We ran DD-r²SCAN on a strontium atom occupying a hafnium lattice site in monoclinic HfO2 in P21/c (net spin 0 μB at charge 0 and 1 μB at charge -1, in a metastable form at charge 0) (remark: one charge is never the lowest (negative U); such values missed their lab check) and found that its vertical emission energy for radiative capture of an electron by the defect in charge state 0 is 0.72 eV.